Computed values

According to r²SCAN, P on the Si site at the (110) twin boundary in MnP-type NiSi (most compressed Si substitutional site, solute coverage 1/0.68 nm⁻²) (remark: not checked against measurements) has a segregation energy E_seg (zero: solute substituting in bulk NiSi, negative: bound) of 0.33 eV.